First-principles data

C18H12N6NiS4 in P-1; r2SCAN+rVV10; ΔH_f 0.09 eV per atom
Nb₃AuSn in P2₁/m; r²SCAN; mean ε2 over 800–2500 nm (interband only, no Drude term) 47